Computed values

Crystal, Space group, Case, Functional, Result
2H-aluminum nitride, -, "boron incorporated on the nitrogen sublattice (B_N), charge -2", PBEsol, d(B–Al) for the 3 closest Al atoms 1.92 Å; force constant k of the B–Al stretch (3 nearest Al atoms) 14.9 eV/Å²; d(B–Al) for the 4th nearest Al atom 1.98 Å; bond-stretching force constant k between B and its 4th closest Al atom 11.0 eV/Å²
zinc-blende AlAs, F-43m, "B on As's site, charge -2", r²SCAN, d(B–Al) for the 4 closest Al atoms 2.07 Å; force constant k of the B–Al stretch (4 nearest Al atoms) 8.3 eV/Å²